DFT results

compound & case & functional & remark & result \\
\hline
hydroxylated m-ZrO2(-111) slab with 4.5 bridge-bonded OH per nm² of surface & N atom (bonded to H and 2 C) of intact adsorbed imidazole, at a coverage of 0.75/nm² & HSE06 ΔSCF on r²SCAN+rVV10 geometries & not checked against measurements & core-level N 1s binding-energy shift (relative to N bonded to H and 2 C in gaseous imidazole) -0.14 eV \\
clean monoclinic HfO2(-111) slab & N atom (in C9H17N2Zr; bonded to 2 C and Zr, and to Hf of the surface; one of 2 alike) of the adsorbed product of the step ZrCp(NMe2)3 → Zr(C5H5)(NMe2)2* + NMe2*, at a coverage of 0.76/nm² & HSE06 ΔSCF on r²SCAN+rVV10 geometries & not checked against measurements; the product may have lower forms & core-level N 1s binding-energy shift (relative to N bonded to 2 C and Zr in gaseous ZrCp(NMe2)3, a mean over 3 such atoms) 0.71 eV \\
bare Si(100), with buckled dimers (p(2×2)) & N atom (bonded to 2 C and Hf; one of 2 alike) of intact adsorbed Hf(NEtMe)4, coverage 0.42 per nm² & PBEsol ΔSCF on r²SCAN+rVV10 geometries & not checked against measurements & core-level N 1s binding-energy shift (relative to N bonded to 2 C and Hf in gaseous Hf(NEtMe)4) 0.22 eV \\
clean C54 TiSi2(001) surface & N atom (bonded to 2 C and Zr, and to Ti of the surface; one of 3 alike) of intact adsorbed ZrCp(NMe2)3, at a coverage of 0.64/nm² & PBEsol ΔSCF on r²SCAN+rVV10 geometries & not checked against measurements; the thin slab distorts; the surface is metastable, as it has a lower form; at best metastable, as a reacted form is lower & core-level N 1s binding-energy shift (relative to N bonded to 2 C and Zr in gaseous ZrCp(NMe2)3, a mean over 3 such atoms, after adding the adsorbate-free surface's work function) -0.22 eV \\